rev-vdW-DF2 predicts that the CoSi(100) slab with one Pd atom substituted at the Co site 3.0 Å below its Co/Si-terminated surface (remark: this method missed its lab check on pure metals; the clean slab may be magnetic) has an E_sub (Pd from Pd(s), Co to FM Co(s)) of 0.59 eV.
DFT-r2SCAN predicts that W-site Zn in amorphous W36Si14N50 (arithmetic mean over sites) (remark: not checked against measurements; a learned potential made the glass; the glass settled further at some sites) has a formation energy of the substitutional atom, bulk Zn and W references of -0.01 eV.
r²SCAN+rVV10 on rescaled rev-vdW-DF2 geometries gives Pd substituting for one Al atom at a depth of 2.3 Å in Al-terminated θ-CuAl2(001) (remark: the same calculation in rev-vdW-DF2 missed its lab check on pure metals) a substitution energy E_sub (Pd on the Al site, elemental solid reference states) of -0.82 eV and an E_segr from a like site at 4.7 Å depth to this site (negative if exothermic) of -0.01 eV.
BEEF-vdW on rescaled rev-vdW-DF2 geometries predicts that Ta substituted for one Si atom 5.1 Å below the Si-terminated C49-TiSi2(021) surface (axis setting a < c < b) (remark: the same calculation in rev-vdW-DF2 missed its lab check on pure metals; the real surface would probably be partly covered by its own adatoms) has a substitution energy E_sub (Ta on the Si site, elemental solid reference states) of 2.23 eV.
DFT-r2SCAN predicts that La on Ti's site in amorphous Ti47N33O20 (mean over sites) (remark: not checked against measurements; a learned potential made the glass) has a formation energy of the substitutional atom, bulk La and Ti references of 2.24 eV.
rev-vdW-DF2 gives one Ag atom filling a single Ti vacancy 3.8 Å beneath the Si/Ti-terminated (0001) facet of Ti5Si3 (remark: this method missed its lab check on pure metals) a substitution energy E_sub (Ag on the Ti site, elemental solid reference states) of 2.12 eV.
r²SCAN+rVV10 on rescaled rev-vdW-DF2 geometries predicts that the CoAl(110) slab with one Pd atom substituted at the Al site 4.1 Å below its Al/Co-terminated surface (remark: the same calculation in rev-vdW-DF2 missed its lab check on pure metals; the slab may have a lower magnetic state) has a substitution energy E_sub (Pd on the Al site, elemental solid reference states) of 2.53 eV.
DFT-r2SCAN gives Hf-site Y in amorphous Hf41Si11N48 (arithmetic mean over sites) (remark: not checked against measurements; a learned potential made the glass) a formation energy of the substitutional atom, bulk Y and Hf references of -0.19 eV.
rev-vdW-DF2 gives Rh_W in WSi2(112) (tetragonal, Si-terminated, site depth 1.2 Å) (remark: this method missed its lab check on pure metals) a substitution energy E_sub (Rh on the W site, elemental solid reference states) of -0.69 eV and an E_segr from a like site at 5.1 Å depth to this site (negative if exothermic) of -0.75 eV.
RPBE on rescaled rev-vdW-DF2 geometries predicts that substitutional Ir on one Al site 2.8 Å below the Al-terminated RuAl(100) surface (remark: the same calculation in rev-vdW-DF2 missed its lab check on pure metals) has a substitution energy E_sub (Ir on the Al site, elemental solid reference states) of 2.02 eV and an E_segr from a like site at 5.8 Å depth to this site (negative if exothermic) of -0.07 eV.
RPBE on r²SCAN geometries predicts that Ta-site Sb in amorphous TaB2 (arithmetic mean over sites) (remark: not checked against measurements; a learned potential made the glass) has a formation energy of the substitutional atom, bulk Sb and Ta references of 5.08 eV.
BEEF-vdW on rescaled rev-vdW-DF2 geometries predicts that the RhAl(110) slab with one Sc atom substituted at the Al site 4.3 Å below its Al/Rh-terminated surface (remark: the same calculation in rev-vdW-DF2 missed its lab check on pure metals) has a substitution energy E_sub (Sc on the Al site, elemental solid reference states) of 0.12 eV.
RPBE on rescaled rev-vdW-DF2 geometries gives a substitutional scandium impurity on a host site 0.7 Å below the stepped (321) face of molybdenum (remark: the same calculation in rev-vdW-DF2 missed its lab check on pure metals) a substitution energy E_sub (Sc on the Mo site, elemental solid reference states) of -0.97 eV and an E_segr from a like site at 4.0 Å depth to this site (negative if exothermic) of -0.95 eV.
r²SCAN+rVV10 on rescaled rev-vdW-DF2 geometries predicts that one Rh atom filling a single Ir vacancy 0.6 Å beneath the Si-terminated (011) facet of IrSi (b < a < c setting) (remark: the same calculation in rev-vdW-DF2 missed its lab check on pure metals) has a substitution energy E_sub (Rh on the Ir site, elemental solid reference states) of -0.31 eV and an E_segr from a like site at 3.5 Å depth to this site (negative if exothermic) of 0.01 eV.
RPBE on rescaled rev-vdW-DF2 geometries gives Ag substituting for one N atom in the outermost layer of the TiN(100) surface (Ag moves off-site on relaxation) (remark: the same calculation in rev-vdW-DF2 missed its lab check on pure metals) an E_f(Ag_N) with μ_Ag from bulk Ag and μ_N = E(NH3, g) − 3/2 E(H2) of 1.59 eV and an E_segr from a like site at 4.3 Å depth to this site (negative if exothermic) of -5.82 eV.
BEEF-vdW on rescaled rev-vdW-DF2 geometries gives one Ag atom filling a single Ni vacancy 4.3 Å beneath the Al-terminated (100) facet of NiAl (remark: the same calculation in rev-vdW-DF2 missed its lab check on pure metals; the clean slab may be magnetic; run without spin, though it may be magnetic) an E_sub (Ag from Ag(s), Ni to FM Ni(s)) of 1.87 eV.
BEEF-vdW on rescaled rev-vdW-DF2 geometries predicts that one Ir atom filling a single Ta vacancy 1.2 Å beneath the Si-terminated (10-12) facet of TaSi2 (remark: the same calculation in rev-vdW-DF2 missed its lab check on pure metals) has a substitution energy E_sub (Ir on the Ta site, elemental solid reference states) of 0.02 eV and an E_segr from a like site at 4.2 Å depth to this site (negative if exothermic) of -1.07 eV.
DFT-r2SCAN gives Ti on Ru's site in amorphous Ru72B28 (mean over sites) (remark: not checked against measurements; a learned potential made the glass) a formation energy of the substitutional atom, bulk Ti and Ru references of -1.81 eV.
DFT-r2SCAN predicts that Ru-site Pt in amorphous Ru80P20 (arithmetic mean over sites) (remark: not checked against measurements; a learned potential made the glass) has a formation energy of the substitutional atom, bulk Pt and Ru references of -0.18 eV.
DFT-r2SCAN gives Ta-site In in amorphous Ta75Si25 (arithmetic mean over sites) (remark: not checked against measurements; a learned potential made the glass) a formation energy of the substitutional atom, bulk In and Ta references of 1.29 eV.
RPBE on rescaled rev-vdW-DF2 geometries gives Ni in place of one Mo atom 1.2 Å below the Si-terminated hexagonal MoSi2(10-11) surface (remark: the same calculation in rev-vdW-DF2 missed its lab check on pure metals) a Ni-for-Mo replacement energy (reference states: ferromagnetic solid for Ni, elemental solid for Mo) of 0.85 eV and an E_segr from a like site at 4.6 Å depth to this site (negative if exothermic) of -0.73 eV.
RPBE on rescaled rev-vdW-DF2 geometries gives Ni substituting for one N atom in the first atomic plane of the N-terminated (10-11) surface of TaN in the ε phase (remark: the same calculation in rev-vdW-DF2 missed its lab check on pure metals) a substitution energy (Ni taken from ferromagnetic solid Ni, N returned to gaseous NH3 minus 3/2 H2) of 1.71 eV and an E_segr from a like site at 4.8 Å depth to this site (negative if exothermic) of -3.22 eV.
rev-vdW-DF2 gives one Pd atom filling a single Ti vacancy 0.4 Å beneath the Si/Ti-terminated (210) facet of TiSi (lattice parameters b < c < a) (remark: this method missed its lab check on pure metals) a substitution energy E_sub (Pd on the Ti site, elemental solid reference states) of 0.24 eV and an E_segr from a like site at 5.1 Å depth to this site (negative if exothermic) of -1.49 eV.
RPBE on rescaled rev-vdW-DF2 geometries predicts that a single Rh dopant replacing a host atom 4.4 Å under the Ru(10-11) surface (remark: the same calculation in rev-vdW-DF2 missed its lab check on pure metals) has a substitution energy E_sub (Rh on the Ru site, elemental solid reference states) of -0.02 eV.